DFT results

At the r2SCAN+U fit to orders level, tetragonal Ca₂FeMo₃O₁₂ (I4₁/a) (transition: Néel) shows a mean-field Néel temperature by the fit to orders of 6.0 K, a Curie-Weiss temperature by the fit to orders of -7 K, a magnon bandwidth by the fit to orders of 1 meV and a magnon speed by the fit to orders of 0.40 km/s.
At the r2SCAN+U fit to orders level, orthorhombic CuPtO₂ (Pmna) (transition: Néel) shows a mean-field Néel temperature by the fit to orders of 85 K, a Curie-Weiss temperature by the fit to orders of -85 K, a magnon bandwidth by the fit to orders of 44 meV and a magnon speed by the fit to orders of 15.5 km/s.